PBE0-D3(BJ) on r²SCAN+rVV10 geometries run on non-crystalline SiO2 of normal mass density from a bond-switching simulation, reaction Si-O + H2O → Si-OH + H-O of one molecule with one Si-O bond, at one 1.6 Å bond picked as typical, with the attacked Si bonded to 4 O, and the leaving O to 2 Si at an angle of 156° to the bond (remark: barely checked against measurements; the glass is a bond-switching model; probably about 0.2 eV too low, to judge by coupled cluster on molecules) finished: transition-state energy (relative to the free gas and the empty glass) = 1.68 eV, activation barrier (from the molecule's lowest state beside the bond) = 2.12 eV